Simulation summary

Within harmonic transition-state theory on RPBE//rev-vdW-DF2, splitting of AlH₃(N(CH₃)₃)* into AlH₃* and N(CH₃)₃* on the Rh(111) surface precovered with 9.9 F per nm² (supercell area of 1.01 nm²) (remark: an adsorbed state may be short-lived; it may split as it lands; may be too fast, as any rise to the separated fragments isn't counted) is found to have a log10 of the forward rate constant in s⁻¹ (200 °C) of -7.8, a log10 of the forward rate constant in s⁻¹ (300 °C) of -4.0 and a log10 of the forward rate constant in s⁻¹ (400 °C) of -1.3.
Within PBEsol on r2SCAN+rVV10 geometries, a zero-bias MIM junction of FE HfO₂(001) (Pca2_1) with W(110) on both sides (8 cation planes thick, bcc W strained to fit the film, abrupt single-domain model, polarization counted from cubic fluorite, with 1/2 H added for each outermost cation at its top interface, polarized toward the top interface) (remark: the same calculation in HSE06 missed its lab check) is found to have an electron barrier (interface that the polarization points away from) of 1.59 eV, an electron barrier (interface that the polarization points toward) of 1.91 eV, a hole barrier (interface that the polarization points away from) of 2.80 eV and a hole barrier (interface that the polarization points toward) of 2.49 eV.
Vacancy-assisted rhenium migration in Ta₂C (P3̄m1, no. 164) (substituting for Ta, as a complex with a vacant Ta site) was studied in optB86b-vdW on r2SCAN geometries (remark: the same calculation in r2SCAN missed its lab check; a structure wasn't relaxed in its final electronic state), where its activation energy of diffusion at a fixed vacancy concentration equals 3.58 eV.
Within ωB97M-V/SMD//B3LYP-D4 with no outer waters, [WF(OH)₃(H₂O)₂] (solvent: water) (distorted octahedron, S = 1) is found to have a HOMO energy of -7.249 eV, a LUMO energy (may be a diffuse state) of 0.585 eV, a continuum solvation energy of -233.1 kJ/mol and a dipole moment of 18.31 D.
The band of the symmetric Ru-C stretch of CH3 bonded to three Ru (one mode per cell) at the reacting site after the step NMe2* → NMe* + CH3* (earlier: NMe2 is adsorbed alone) on bare Ru(0001) (1.0 nm² cell) was studied in PBEsol (remark: the product may have lower forms), where its mean length of the stretching bonds equals 2.240 Å.
Within PBE0-D3(BJ) on r2SCAN+rVV10 geometries, the reaction W-O + H2S → W-SH + H-O of one molecule with one W-O bond in vitreous WO₃ (a single typical 1.93 Å bond between the attacked W (bound to 6 O) and the leaving O (bound to 2 W, bond angle 109°)) (remark: a learned potential made the glass; its cells are open ones, with large voids; the attacked bond doesn't fully break) is found to have a computed gap of the cell at Γ (in the product) of 3.25 eV.
Within HSE06 on r2SCAN geometries, an O vacancy with one H 2.5 Å away (charge 0; as H on metal; the missing O was bonded to 1 In, 1 Ga and 1 Zn; the metals nearest to the vacant site are In at 2.0 Å, Zn at 2.2 Å, In at 2.6 Å, Ga at 3.1 Å and Zn at 3.1 Å) in amorphous InGaZnO₄ with a low mass density of 5.24 g cm⁻³ (remark: not checked against measurements; a learned potential made the glass; this form is never the stable one in HSE06) is found to have a standard deviation of the whole ESR pattern from In, Ga and H hyperfine splittings of 440.4 mT, a standard deviation of the whole ESR pattern from In, Ga and H hyperfine splittings (without the nucleus that adds most) of 6.8 mT and a participation ratio of the spin (as a share of a cell of about 170 atoms) of 0.026.
The ligand transfer F* + SiFCl3 → Cl* + SiF2Cl2, which hands Cl to a top La atom (originally bonded to 9 F) on (0001) facet of LaF₃ (1.33 nm² supercell) was studied in RPBE//r2SCAN+rVV10 (remark: not checked against measurements; other bonds change too), where its reaction energy (from the most strongly bound state found to the separated products) equals -0.49 eV.